monoclinic ZrO2 (P21/c), Ge on Zr's site next to Nb on Zr's site, in its lowest form at each charge
functional: DD-r2SCAN
remark: the supercell may bias an open shell's anisotropy; not checked against measurements
strain derivative of the defect formation energy, dE_f/dε, for biaxial tension in the (001) plane, q = -2, EF at the VBM: -145 meV/%
strain sensitivity of the charged-state formation energy at the VBM, q = -2, uniaxial tensile stress along [100], signed per unit tensile strain: -153 meV/%

β-Ga2O3 (C2/m, #12), Fe_Ga-Li_Ga associate, in its lowest form at each charge
functional: r2SCAN
remark: the supercell may bias an open shell's anisotropy; not checked against measurements
strain derivative of the defect formation energy, dE_f/dε, for biaxial tension in the (001) plane, q = -2, EF at the VBM: -77 meV/%
strain sensitivity of the charged-state formation energy at the VBM, q = -2, uniaxial tensile stress along [100], signed per unit tensile strain: -21 meV/%

monoclinic HfO2 (P21/c), Nb on Hf's site next to interstitial F, in its lowest form at each charge
functional: DD-r2SCAN
remark: the supercell may bias an open shell's anisotropy; not checked against measurements
strain derivative of the defect formation energy, dE_f/dε, for biaxial tension in the (001) plane, q = -1, EF at the VBM: 38 meV/%
strain sensitivity of the charged-state formation energy at the VBM, q = -1, uniaxial tensile stress along [100], signed per unit tensile strain: -12 meV/%

tetragonal HfSiO4 (I41/amd, #141), N_O-V_O associate, in its lowest form at each charge
functional: DD-r2SCAN
remark: the supercell may bias an open shell's anisotropy; not checked against measurements
strain derivative of the defect formation energy, dE_f/dε, for biaxial tension in the (001) plane, q = +2, EF at the VBM: -121 meV/%
dE_f/dε for uniaxial stress ∥ [100] (ε > 0 in tension, q = +2, EF = E_VBM, min. over orientations): -181 meV/%
max. dE_f/dε over orientations (uniaxial stress ∥ [100], tensile ε > 0, q = +2, EF = E_VBM): 66 meV/%